DFT results

AgAlO2 [Pna2_1, no. 33], Ca substituting for Ag (Ca_Ag), 1-in-8 replacement; r2SCAN+rVV10 (remark: doubtful: it includes the strain energy of another functional's geometry); substitution energy -4.7 eV
CaMgCu [P2_1/c, no. 14], Li substituting for Mg (Li_Mg), 1-in-8 replacement; r2SCAN; substitution energy 0.2 eV
Y2CoNi3As4 [C222, no. 21], Sn substituting for As (Sn_As) (site 3 of 3), 1-in-12 replacement; r2SCAN+rVV10 (remark: doubtful: it includes the strain energy of another functional's geometry); substitution energy 1.1 eV
Pt2Cu4Al9 [R3, no. 146], Au substituting for Pt (Au_Pt) (site 2 of 2), 1-in-4 replacement; HSE06; substitution energy 2.4 eV